Simulation summary

DFT-LDA predicts that MgPb4SSe4 [I4/m] (remark: doubtful: it includes the strain energy of another functional's geometry) has a formation energy of -0.66 eV/atom.
DFT-LDA gives ZrTiFe2Ir2Si2 [P-4m2] (remark: doubtful: it includes the strain energy of another functional's geometry) a formation energy of -0.69 eV/atom.
r2SCAN+D3(BJ) predicts that CF2O3S2 [P3121] has a calculated smallest direct gap of 3.076 eV.
GGA-PBEsol gives Sc6RuSe2 (scandium ruthenium selenide) [P-62m] (at 6 GPa) a volume of 18.1 Å³/atom.